DFT results

[r2SCAN+rVV10] amorphous Ge38Se34S28 (remark: a learned potential made the glass): harmonic heat capacity (100 K) = 0.238 J/(g K), harmonic heat capacity (150 K) = 0.297 J/(g K), harmonic heat capacity (200 K) = 0.331 J/(g K), harmonic heat capacity (250 K) = 0.350 J/(g K), harmonic heat capacity (300 K) = 0.362 J/(g K), harmonic heat capacity (400 K) = 0.375 J/(g K)
[r2SCAN+rVV10] (In2O3)0.518(Ga2O3)0.268(SnO2)0.214 glass (remark: a learned potential made the glass): mean Born charge (Ga) = 2.98 e, mean Born charge (In) = 3.27 e, mean Born charge (O) = -2.09 e, mean Born charge (Sn) = 3.96 e
[r2SCAN meta-GGA] (In2O3)0.282(ZnO)0.5(SnO2)0.218 glass (remark: a learned potential made the glass): static dielectric constant = 14.269
[r2SCAN with HSE06's shift] (ZnO)0.588(ZrO2)0.278(WO3)0.103(Ga2O3)0.031 glass (remark: a learned potential made the glass): refractive index at 633 nm = 2.067
[r2SCAN+rVV10] amorphous Si55Mg45 oxide (remark: a learned potential made the glass): harmonic heat capacity (100 K) = 0.276 J/(g K), harmonic heat capacity (150 K) = 0.450 J/(g K), harmonic heat capacity (200 K) = 0.592 J/(g K), harmonic heat capacity (250 K) = 0.706 J/(g K), harmonic heat capacity (300 K) = 0.798 J/(g K), harmonic heat capacity (400 K) = 0.931 J/(g K)
[r2SCAN+rVV10] (Al2O3)0.367(SiO2)0.561(K2O)0.072 glass (remark: a learned potential made the glass; this method failed its lab check; its conductivities tend to be low): Allen-Feldman thermal conductivity (600 K) = 1.10 W/(m K)
[r2SCAN+rVV10] Ge33Si8Se29S30 glass (remark: a learned potential made the glass; this method failed its lab check; its conductivities tend to be low): Allen-Feldman thermal conductivity at 300 K = 0.193 W/(m K), thermal diffusivity at 300 K = 0.137 mm²/s
[r2SCAN meta-GGA] Fe57Ni12Si17B14 glass (remark: a learned potential made the glass): harmonic heat capacity (100 K) = 0.238 J/(g K), harmonic heat capacity (150 K) = 0.344 J/(g K), harmonic heat capacity (200 K) = 0.408 J/(g K), harmonic heat capacity (250 K) = 0.449 J/(g K), harmonic heat capacity (300 K) = 0.475 J/(g K), harmonic heat capacity (400 K) = 0.505 J/(g K)
[r2SCAN+rVV10] amorphous C46Si23H17N14 at 1.939 g/cm³ (remark: a learned potential made the glass): Young's modulus = 109.369 GPa, mean coordination = 3.262, mean bond length = 1.697 Å, formation energy = 0.074 eV/atom, pressure = -2.603 GPa
[r2SCAN+rVV10] amorphous Ge50As17Se24Te9 (remark: a learned potential made the glass; this method failed its lab check; its conductivities tend to be low): Allen-Feldman thermal conductivity (600 K) = 0.207 W/(m K)
[r2SCAN+rVV10] amorphous Si69Ca31 oxynitride with 50% N (remark: a learned potential made the glass): harmonic heat capacity (100 K) = 0.241 J/(g K), harmonic heat capacity (150 K) = 0.392 J/(g K), harmonic heat capacity (200 K) = 0.517 J/(g K), harmonic heat capacity (250 K) = 0.622 J/(g K), harmonic heat capacity (300 K) = 0.707 J/(g K), harmonic heat capacity (400 K) = 0.831 J/(g K)
[r2SCAN+rVV10] amorphous In90W10 oxide (remark: a learned potential made the glass; this method failed its lab check; its conductivities tend to be low): Allen-Feldman thermal conductivity at 300 K = 0.745 W/(m K), thermal diffusivity at 300 K = 0.304 mm²/s
[r2SCAN meta-GGA] Si40N40O20 glass (at.%), Tl-for-Si substitution, site-averaged (remark: the same calculation in HSE06 failed its lab check in oxides; a learned potential made the glass): transition level above valence band (0/-1) = 0.36 eV, transition level above valence band (-1/-2) = 2.70 eV
[r2SCAN+rVV10] (SiO2)0.72(BaO)0.28 glass (remark: a learned potential made the glass): electronic dielectric constant = 2.57, static dielectric constant = 8.07
[r2SCAN+rVV10] (In2O3)0.351(SnO2)0.378(ZnO)0.27 glass (remark: a learned potential made the glass; this method failed its lab check; its conductivities tend to be low): Allen-Feldman thermal conductivity (600 K) = 0.882 W/(m K)
[r2SCAN+rVV10] a-B0.63Si0.2Ba0.17O1.52 (remark: a learned potential made the glass): harmonic heat capacity (100 K) = 0.251 J/(g K), harmonic heat capacity (150 K) = 0.354 J/(g K), harmonic heat capacity (200 K) = 0.444 J/(g K), harmonic heat capacity (250 K) = 0.524 J/(g K), harmonic heat capacity (300 K) = 0.593 J/(g K), harmonic heat capacity (400 K) = 0.705 J/(g K)